Simulation summary

r2SCAN+rVV10 predicts that Ti3Ir2NiGa3 in #189 has a formation energy of -0.81 eV/atom.
r2SCAN gives Ir2Sn3 in #15 a formation energy of -0.24 eV/atom.
WC predicts that Mg2HfO4 in #12 has a formation energy of -3.09 eV/atom.
LDA predicts that TiVN in #14 (remark: doubtful: it includes the strain energy of another functional's geometry) has a formation energy of -1.41 eV/atom.
MACE-MPA-0 (machine-learned potential) predicts that Cu3AuAg6 in #5 has a formation energy of 0.07 eV/atom.
HSE06 predicts that CoInAgCu2 in #63 (remark: doubtful: it includes the strain energy of another functional's geometry) has a formation energy of 0.04 eV/atom.
LDA gives ordered RuCoSi0.75Ge0.25 in #6 (remark: doubtful: it includes the strain energy of another functional's geometry) a formation energy of -0.34 eV/atom.
r2SCAN+rVV10 gives orthorhombic lead zirconate a formation energy of -2.77 eV/atom.
HSE06 predicts that CsKNa2Te2 in P21/m has a formation energy of -1.12 eV/atom.
PET-OMat-S+D3(BJ) (machine-learned potential) gives MgTiN2 in #62 a formation energy of -1.45 eV/atom.
LDA gives ordered SnS1.5Se0.25Te0.25 in #160 (remark: doubtful: it includes the strain energy of another functional's geometry) a formation energy of -0.50 eV/atom.
MACE-MPA-0 (machine-learned potential) gives CrFePt6 in #123 a formation energy of -0.23 eV/atom.